Simulation summary

rutile TiO2 with 1 Dy for Ti and 1 interstitial H in 16 formula units, lowest arrangement found, stress-free, space group P1, the ideal rutile cell's axes a ≤ b, single domain at 0 K and fixed strain by LDA (remark: the same calculation in r2SCAN+rVV10 missed its lab check; the rutile cell can't hold a distortion that may lower it; the cell is polar, so this may be a frozen ferroelectric's response; undoped rutile TiO2 comes out much too soft) -> dielectric constant along c between fields of ±1 MV/cm 223, induced polarization at 1 MV/cm in the stiffer direction along the c axis 15.47 μC cm⁻², stored energy density U for a 1 MV/cm field in the less polarizable sense of the c axis 7.09 J/cm³, P(1 MV/cm) − P(0) along c in the softer sense 23.89 μC cm⁻², ESD at 1 MV/cm (along c, softer polarity) 10.80 J/cm³
perovskite SrHfO3 with 1 Bi for Sr and 1 Li for Sr in 8 formula units, lowest arrangement found, stress-free, space group Pm, pseudocubic axes a ≤ b ≤ c, single domain at 0 K and fixed strain by PBEsol (remark: not checked against measurements; seems to include a switch that may be irreversible; the cell is polar, so this may be a frozen ferroelectric's response) -> dielectric constant along c between fields of ±1 MV/cm 97.9, induced polarization ΔPc (E ∥ c, 1 MV/cm) 8.58 μC cm⁻², charged energy density for a c-axis field of 1 MV/cm 3.50 J/cm³